With HISS, we obtain for Ag2Au7Cu in No. 6 a calculated band gap of 0.00 eV.

With HLE16, we obtain for RuAsTe in No. 14 a calculated band gap of 0.64 eV.

With GW (G₀W₀@r2SCAN), we obtain for Al2B4N5P in No. 146 a calculated band gap of 2.89 eV.

With HSE06 hybrid DFT, we obtain for the (11-20) surface plane of CuAlF6 in No. 148 (4.8 Å thick layer) a calculated band gap of 2.45 eV.

Calculations on ZrPtGa2 in No. 62 with HSE06 hybrid DFT yield a calculated band gap of 0.00 eV.

Calculations on fergusonite LuNbO4 with DFT (PBEsol) yield a calculated band gap of 3.52 eV.

Calculations on SrGeV2O8 in No. 12 with MGGAC yield a calculated band gap of 3.72 eV.

With HSE06 hybrid DFT, we obtain for Ca2CuF8 in No. 12 a calculated band gap of 1.17 eV.